{"compound": "monoclinic rubidium silver uranium selenide Rb2AgU3Se8", "space_group": "Cm", "method": "r2SCAN+rVV10", "DOS at EF with SOC [per eV per atom]": 0.16}
{"compound": "hexagonal intermetallic Y3Mg3AgAu2", "space_group": "P-62m", "method": "r2SCAN", "DOS at EF with SOC [per eV per atom]": 0.67}
{"compound": "monoclinic yttrium gold germanide Y3Au7Ge4", "space_group": "C2/m", "method": "r2SCAN", "DOS at EF with SOC [per eV per atom]": 0.25}
{"compound": "monoclinic intermetallic Pt2Ga5", "space_group": "C2/c", "method": "r2SCAN", "DOS at EF with SOC [per eV per atom]": 0.18}